* Hf-Os-Ga compound Hf2Os3Ga2 (I4/mmm), (001)-oriented surface, slab: large: the study of adsorption in BEEF-vdW (on RPBE's structures) Bayesian error estimate for the CO adsorption energy (BEEF-vdW) 0.46 eV
* CsRuIr2As3 (C2), (001) surface: the study of adsorption in BEEF-vdW (on RPBE's structures) Bayesian error estimate for the CO adsorption energy (BEEF-vdW) 0.20 eV
* LiPdAl2 (Fm-3m), (110) surface: the study of adsorption in BEEF-vdW (on RPBE's structures) Bayesian error estimate for the CO adsorption energy (BEEF-vdW) 0.29 eV
* ZrTaC2 (zirconium tantalum carbide) (R-3m), (10-14)-oriented surface: the study of adsorption in BEEF-vdW (on RPBE's structures) Bayesian error estimate for the CO adsorption energy (BEEF-vdW) 0.14 eV
* Pt4Ga2AlGe (platinum gallium aluminum germanide) (Pmn21), (001)-oriented surface, slab: large: the study of adsorption in BEEF-vdW (on RPBE's structures) Bayesian error estimate for the CO adsorption energy (BEEF-vdW) 0.26 eV
* RuIr2Ge7 (ruthenium iridium germanide) (I4/mmm), (111)-oriented surface, slab: large: the study of adsorption in BEEF-vdW (on RPBE's structures) Bayesian error estimate for the CO adsorption energy (BEEF-vdW) 0.13 eV